amorphous InGaZnO4 generated with a cooling rate of 270 K/ps, Ga atom (bonded to 4 O; to 5 O without the defect; 2.81 Å from the defect) at interstitial H (charge -1; as a hydroxyl; nearest metals Ga at 2.5 Å, Ga at 2.6 Å, Zn at 2.6 Å, In at 2.7 Å and Ga at 2.8 Å)
functional: r²SCAN
remark: such values missed their lab check; a learned potential made the glass; it may ionize in a larger cell; metals trap two of the electrons, and in HSE06 such forms are almost never as stable as charge +1; includes a lasting rearrangement of the glass
quadrupole coupling C_Q of ⁷¹Ga: -15.3 MHz
field-gradient asymmetry η: 0.51